## bare Mo(110), surface Mo atom (bonded to 10 Mo, and to N of the adsorbate; 0.1 Å above the adsorbate-free surface's top heavy atom) beside intact adsorbed SiMe3(NEt2), coverage 0.89 per nm²
RPBE ΔSCF on r2SCAN+rVV10 geometries results
remark: its lab check passed, but had no case like this
Mo 3d5/2 core-electron binding energy (CEBE) from EF on a scale anchored to one measured line: 227.77 eV
ΔEB(Mo 3d5/2) relative to the substrate line: -0.13 eV